Simulation summary

According to r2SCAN+rVV10, Sc₂Ge₂Se₅ [No. 164] has a harmonic mean of the directional hole effective masses of 0.487 m_e.
At the r2SCAN level, Pb₅SnS₄Se₂ [No. 12] (-1.5% uniaxial strain along [010]) shows a harmonic mean of the directional hole effective masses of 0.140 m_e.
According to r2SCAN, HgSiCS [No. 156] has a harmonic mean of the directional hole effective masses of 0.286 m_e.
At the rVV10 level, GeGa2Sb2S7 [P3m1] shows a harmonic mean of the directional hole effective masses of 0.575 m_e.
At the PBE level, InGaAl₈Sb₁₀ [No. 8] shows a harmonic mean of the directional hole effective masses of 0.134 m_e.
According to PBEsol+D3(BJ), Ge₃Sn₂SiN₈ [No. 6] (+3% uniaxial strain along [100]) (remark: doubtful) has a harmonic mean of the directional hole effective masses of 1.902 m_e.
According to LDA, Pb2SSe [P3m1] has a harmonic mean of the directional hole effective masses of 0.197 m_e, a c11 of 58.22 GPa, a c12 of 62.99 GPa, a c13 of 3.70 GPa and a c33 of 22.02 GPa.
According to TPSS, Ba₂SnTiO₆ [No. 123] (-3% biaxial strain in the (001) plane, other dimensions held) has a harmonic mean of the directional hole effective masses of 1.317 m_e.
At the LDA level, ZrPCl [No. 156] (remark: doubtful) shows a harmonic mean of the directional hole effective masses of 1.209 m_e.
At the PBE level, Cs₂Cd₂Cl₃I₃ [No. 115] shows a harmonic mean of the directional hole effective masses of 0.618 m_e.
At the GFN1-xTB (tight binding) level, GeSi5 [P3m1] shows a harmonic mean of the directional hole effective masses of 0.281 m_e.
At the r2SCAN+rVV10 level, a free-standing 2D crystal of Pb₃Ge₅S₃Se₅ shows a harmonic mean of the directional hole effective masses of 0.326 m_e.
According to GLLB-SC, Sn₄S₂SeTe [No. 6] has a harmonic mean of the directional hole effective masses of 0.412 m_e.
According to PBE, Si [I-43m] (at 1.5 GPa) has a harmonic mean of the directional hole effective masses of 0.411 m_e. Measurements on Si (Fd-3m) at ambient pressure find a hole mass of 0.49 m_e (300 K).
According to PW91, InGaN2 [P3m1] (+1.5% uniaxial strain along [1-100]) has a harmonic mean of the directional hole effective masses of 0.140 m_e.
At the PBE+D3(BJ) level, Sn₂ZrS₆ [No. 164] (remark: doubtful) shows a harmonic mean of the directional hole effective masses of 0.715 m_e.
At the WC level, a sheet of PbS shows a harmonic mean of the directional hole effective masses of 0.155 m_e.
According to AM05, InAl₅Sb₆ [No. 157] (+2.4% biaxial strain in the (10-10) plane, other dimensions held) has a harmonic mean of the directional hole effective masses of 0.134 m_e, a total energy per atom referenced to zero strain of 12.94 meV per atom and an average in-plane stress (σxx + σyy)/2 (tensile > 0) of 2.677 GPa.
At the r2SCAN+rVV10 level, K2LiVS4 [Fddd] shows a harmonic mean of the directional hole effective masses of 1.614 m_e.
According to LDA, NaCl-type MgSe has a harmonic mean of the directional hole effective masses of 0.573 m_e.
According to PW91, cubic perovskite CsCdF₃ [No. 221] (-2.4% biaxial strain in the (001) plane, other dimensions held) (remark: doubtful) has a harmonic mean of the directional hole effective masses of 0.930 m_e.
According to PBE, a free-standing 2D crystal of NbReS₄ (+4.8% biaxial strain in its plane) has a harmonic mean of the directional hole effective masses of 1.071 m_e, a total energy per atom referenced to zero strain of 60.85 meV per atom and a mean normal membrane stress (tension positive) of 6.351 N/m.
At the LDA level, orthorhombic SiSe₂ [No. 72] (remark: doubtful: it relaxed to a cell whose proportions differ from the given one's by over 8%) shows a harmonic mean of the directional hole effective masses of 1.097 m_e.
According to PBEsol, ScGaInAlO₆ [No. 8] (+1.6% uniaxial strain along [010]) (remark: doubtful) has a harmonic mean of the directional hole effective masses of 1.931 m_e.
According to PBE, Rh2O3(II)-type In₂O₃ (+2.25% shear strain between [010] and [100]) (remark: doubtful) has a harmonic mean of the directional hole effective masses of 2.089 m_e.
At the r2SCAN level, matlockite-type SrFBr (remark: doubtful) shows a harmonic mean of the directional hole effective masses of 1.295 m_e.
According to PBE, SnSi4 [Cm] (-0.5% biaxial strain in the (010) plane) (remark: doubtful: the gap is so narrow that the bands may be inverted) has a harmonic mean of the directional hole effective masses of 0.183 m_e.
At the r2SCAN+D3(BJ) level, Mg₅ZnP₂BiAs [No. 38] (remark: doubtful) shows a harmonic mean of the directional hole effective masses of 0.323 m_e.
At the PBEsol level, Ba₂AlTaO₆ [No. 123] (remark: doubtful) shows a harmonic mean of the directional hole effective masses of 1.335 m_e.
At the r2SCAN level, B₃PSb₂ [No. 156] (+1% biaxial strain in the (0001) plane) shows a harmonic mean of the directional hole effective masses of 0.214 m_e, a total energy per atom referenced to zero strain of 2.934 meV per atom and an average in-plane stress (σxx + σyy)/2 (tensile > 0) of 2.891 GPa.
At the LDA level, PbCdSeTe [No. 160] shows a harmonic mean of the directional hole effective masses of 0.727 m_e.
According to PBE+rVV10L, Y6ScInN8 [P2/m] (-0.5% biaxial strain in the (001) plane) has a harmonic mean of the directional hole effective masses of 0.446 m_e.